Simulation summary

Formula & Space group & Functional & Result \\
\hline
Sb$_2$S$_5$ & #40 & r²SCAN+rVV10 & energy of formation -0.17 eV per atom \\
Ba$_2$Gd$_2$O$_5$(1 0 1) surface & #99 & DFT (r2SCAN) & surface energy 0.66 J/m² \\